Crystal & Space group & Functional & Result \\
\hline
InW₃Te₃ & No. 176 & r2SCAN+rVV10 & electronic density of states N(EF) with SO coupling 0.05 per eV per atom \\
MgFe₆Sn₆ & No. 191 & DFT-r2SCAN & electronic density of states N(EF) with SO coupling 0.21 per eV per atom \\
Sc₃HfP₄ & No. 65 & DFT-r2SCAN & electronic density of states N(EF) with SO coupling 0.20 per eV per atom; cohesive energy including spin-orbit coupling 5.60 eV atom⁻¹ \\
Ba4Pt2Ag5 & P2/m & DFT-r2SCAN & electronic density of states N(EF) with SO coupling 0.30 per eV per atom \\
La₅Bi₃ & No. 193 & r2SCAN+rVV10 & electronic density of states N(EF) with SO coupling 0.73 per eV per atom \\
MgIrSn3 & C2/m & DFT-r2SCAN & electronic density of states N(EF) with SO coupling 0.31 per eV per atom \\
Ba₆IrF & No. 148 & DFT-r2SCAN & electronic density of states N(EF) with SO coupling 0.53 per eV per atom \\
Ni₂AsTe₂ & No. 194 & r2SCAN+rVV10 & electronic density of states N(EF) with SO coupling 0.56 per eV per atom \\
LaPtZn₃ & No. 63 & DFT-r2SCAN & electronic density of states N(EF) with SO coupling 0.35 per eV per atom; cohesive energy including spin-orbit coupling 3.32 eV atom⁻¹ \\
BaPd₅Bi₃ & No. 63 & DFT-r2SCAN & electronic density of states N(EF) with SO coupling 0.43 per eV per atom \\
FrAmSe₄ & No. 125 & r2SCAN+rVV10 & electronic density of states N(EF) with SO coupling 0.56 per eV per atom \\
Rb₂SnI₅ & No. 8 & r2SCAN+rVV10 & electronic density of states N(EF) with SO coupling 0.22 per eV per atom \\